Computed values

| Compound | Case | Method | Length of the new Zn-Al bond in the product [Å] | Length of the new C-Al bond in the product [Å] |
|---|---|---|---|---|
| otherwise bare AlN(0001) with a 2x2 array of Al adatoms | reaction Zn(C2H5)2(g) → ZnC2H5* + C2H5* (dissociative adsorption; ZnC2H5 goes to the Al adatom and C2H5 to the Al rest atom) at an adatom and the nearest rest atom (bare Al and bare Al), 1.00 nm² cell | r2SCAN+rVV10 | 2.69 | 2.01 |